## Br4NiSn, free-standing 2D crystal, lattice parameters set to CoNiBr4 values
vdW-DF-cx results
E_vac − E_F: 5.40 eV